Calculated properties

Calculations on Br on S's site in 1T-HfS2 in P-3m1 with hybrid DFT (HSE06) yield a d_min(Br–Hf), q = +1 of 2.79 Å, a Br off-site displacement, q = +1 of 0.16 Å, a d_min(Br–Hf), q = 0 of 2.80 Å and a Br off-site displacement, q = 0 of 0.16 Å.